DFT results

Calculations on Lu4Ir2AgAuC2 [I4/mmm] with MACE-MPA-0 (machine-learned potential) (remark: without LO-TO splitting) yield a top optical phonon of 905 cm⁻¹.
Calculations on CaLaPTe [R3m] with GGA-PBEsol (remark: without LO-TO splitting) yield a top optical phonon of 235 cm⁻¹.